Q: What does CHGNet 0.3.0 (machine-learned potential) give for BaMnWO6 [P312, No. 149] (-1% uniaxial strain along [11-20])?
A: The softest optical mode frequency at q = 0 (negative if unstable) is 69.31 cm⁻¹.

Q: What does optB88-vdW give for Ca2TeI2 [R-3m]?
A: The softest optical mode frequency at q = 0 (negative if unstable) is 48.18 cm⁻¹.

Task: estimate the rev-vdW-DF2 result for platinum ditelluride [P-3m1, No. 164].
Answer: softest optical mode frequency at q = 0 (negative if unstable) 107.0 cm⁻¹

Task: estimate the MACE-MPA-0 (machine-learned potential) result for CuCdGaTe3 [Cm, No. 8].
Answer: softest optical mode frequency at q = 0 (negative if unstable) 43.85 cm⁻¹

Task: estimate the vdW-DF3-opt2 result for HgAlSCl [P3m1, No. 156].
Answer: softest optical mode frequency at q = 0 (negative if unstable) 23.76 cm⁻¹

Q: What does PET-OMAD-S (machine-learned potential) give for InGa2Sb2As [Imm2]?
A: The softest optical mode frequency at q = 0 (negative if unstable) is 49.33 cm⁻¹, the orientation-averaged phonon thermal conductivity at room temperature is 11.81 W m-1 K-1 and the lattice thermal conductivity (κxx + κyy + κzz)/3 at room temperature with one isotope per element is 11.91 W m-1 K-1.

Q: What does MACE-MPA-0 (machine-learned potential) give for Ca3ZnO4 [Pm, No. 6]?
A: The softest optical mode frequency at q = 0 (negative if unstable) is 71.49 cm⁻¹.

Q: What does rev-vdW-DF2 give for Sb2Se2Te [R-3m, No. 166]?
A: The softest optical mode frequency at q = 0 (negative if unstable) is 55.16 cm⁻¹.

Q: What does PBEsol give for Cd3ZnSeTe3 [R3m] (-1.5% biaxial strain in the (10-10) plane)?
A: The softest optical mode frequency at q = 0 (negative if unstable) is 21.89 cm⁻¹.

Task: estimate the r2SCAN result for Cu2CdSiO4 [C2/m, No. 12] (on the lattice of Cu2ZnSiO4).
Answer: softest optical mode frequency at q = 0 (negative if unstable) 108.8 cm⁻¹, ε∞ (isotropic average) 5.555 and static refractive index n(0) averaged over directions 2.357

Task: estimate the r2SCAN result for Pd2Ni4ZnCd5 [I4/mmm, No. 139] (at 4.5 GPa).
Answer: softest optical mode frequency at q = 0 (negative if unstable) 79.36 cm⁻¹

Q: What does PET-OMAD-S (machine-learned potential) give for Hf6Al3CN2 [C2/m]?
A: The softest optical mode frequency at q = 0 (negative if unstable) is 103.1 cm⁻¹.

Q: What does rVV10 give for Ga2TeS4 [C2/m]?
A: The softest optical mode frequency at q = 0 (negative if unstable) is 45.68 cm⁻¹.

Q: What does PBEsol give for CrB-type VB [Cmcm] (+1.2% biaxial strain in the (100) plane)?
A: The softest optical mode frequency at q = 0 (negative if unstable) is 285.0 cm⁻¹.

Q: What does r2SCAN give for YRh2NiB [P4/mmm, No. 123] (+2% uniaxial strain along [100], other dimensions held)?
A: The softest optical mode frequency at q = 0 (negative if unstable) is 70.05 cm⁻¹.

Q: What does PBEsol give for RuIrGeSi [P4mm, No. 99]?
A: The softest optical mode frequency at q = 0 (negative if unstable) is 52.03 cm⁻¹.

Task: estimate the HSE06 result for IrGe [P213, No. 198].
Answer: softest optical mode frequency at q = 0 (negative if unstable) 97.52 cm⁻¹

Q: What does PBEsol give for Nb2Mo2CN2 [Imm2, No. 44]?
A: The softest optical mode frequency at q = 0 (negative if unstable) is -130.7 cm⁻¹.

Q: What does r2SCAN give for CsRb2Ir3S6 [Cm, No. 8] (-1% biaxial strain in the (001) plane)?
A: The softest optical mode frequency at q = 0 (negative if unstable) is 71.39 cm⁻¹.

Task: estimate the HSE06 result for CsRbCd2P2 [P4mm, No. 99] (+1.6% biaxial strain in the (001) plane).
Answer: softest optical mode frequency at q = 0 (negative if unstable) 59.09 cm⁻¹

Q: What does Stillinger-Weber (force field) give for Zn2HgSe2Te [Cm, No. 8]?
A: The softest optical mode frequency at q = 0 (negative if unstable) is 45.71 cm⁻¹.

Q: What does PET-OMat-S (machine-learned potential) give for GaAl3P3Sb [Cm, No. 8]?
A: The softest optical mode frequency at q = 0 (negative if unstable) is 59.41 cm⁻¹.

Task: estimate the HSE06 result for CdHg2ZnS4 [Cm, No. 8] (-1% uniaxial strain along [100]).
Answer: softest optical mode frequency at q = 0 (negative if unstable) 26.36 cm⁻¹

Task: estimate the PBEsol result for Nb2Ni3RhAl6 [I4mm].
Answer: softest optical mode frequency at q = 0 (negative if unstable) 124.6 cm⁻¹